Calculated properties

MS-B86bl run on Cr3Ir in Pm-3n, Nb substituting for Cr, 1 in 24 finished: density of states within about 0.4 eV of the Fermi energy = 1.324 states/eV per atom
GGA-PBEsol run on PtPdSi in P4/nmm finished: density of states within about 0.4 eV of the Fermi energy = 0.223 states/eV per atom
r²SCAN run on La₉AlSn₂ in P4/mmm, tin-site antimony, on 1 of 4 sublattice sites finished: density of states within about 0.4 eV of the Fermi energy = 1.158 states/eV per atom
r²SCAN run on Mg₃Zr₂ in R-3m finished: density of states within about 0.4 eV of the Fermi energy = 0.705 states/eV per atom